1. CuCrBr4 (copper chromium bromide) [P2/m]: r2SCAN+rVV10 V/N 24 Å³ per atom
2. Ti2CrMo3N6 (titanium chromium molybdenum nitride) [P-31m]: AM05 (remark: doubtful: it includes the strain energy of another functional's geometry) CrMoN2–TiMoN2 mixing energy (P-3m1 endmembers as reference) -27.21 meV/atom
3. ordered AlP0.5As0.5 [Pmn2_1]: DFT-PBEsol bulk modulus 79 GPa
4. MoSTe [P-3m1], neutral Mo_Te, biaxially strained by +3% in the (0001) plane (ordered-cell indices), supercell of 24 atoms: AM05 maximum atom-resolved spin moment 1.400 μ_B
5. Cu2InGaO4 (copper indium gallium oxide) [P-3m1], (10-10) surface, 10.9 Å thin film: DFT-PBEsol calculated E_gap 0.4 eV
6. Sr2SnBiP2 (strontium tin bismuth phosphide) [P4mm], (110) surface, 6.3 Å thin film: DFT (r2SCAN) surface formation energy 0.4 J m⁻²
7. AlB2-type TaB2 [P6/mmm], (11-20) surface, 6.2 Å film: DFT-PBEsol surface formation energy 2.7 J m⁻²
8. (11-20) ordered KCl0.5I0.5 surface [R-3m], 9.1 Å thin film: HSE06@PBE calculated smallest valence-to-conduction band gap at the same k-point 4.699 eV